Simulation summary

We ran hybrid DFT (HSE06) on the (110) surface of RuFe2Al3 [P4/mmm] (8.2 Å film) (remark: doubtful) and found that its work function is 4.64 eV.